DFT results

K2PbBiSb (Ima2, no. 46) was studied in optB86b-vdW (remark: doubtful: it includes the strain energy of another functional's geometry), where its mixing enthalpy with respect to Ibam K2PbSb2 and Ibam K2PbBi2 equals 0.843 meV atom⁻¹.